DFT results

With r2SCAN+rVV10, we obtain for Rb3SiS3 [C2/m] a net moment of 0.00 μB/atom. With PBE, we obtain for GdOF [Pnma] a net moment of 0.00 μB/atom. With r2SCAN+D4, we obtain for P2S19 [R3] a net moment of 0.00 μB/atom. With PBE, we obtain for CrB2 [P-6m2] a net moment of 0.00 μB/atom. Calculations on RbRh2O4 [P2/m] with r2SCAN (remark: the magnetic order is undecided) yield a net moment of 0.00 μB/atom. With r2SCAN, we obtain for La2SiO4(CN2) [P21/c] a net moment of 0.00 μB/atom. Calculations on La2RhAu [Amm2] with r2SCAN yield a net moment of 0.00 μB/atom. Calculations on Cs2WSe4 [I41/a] with r2SCAN yield a net moment of 0.00 μB/atom.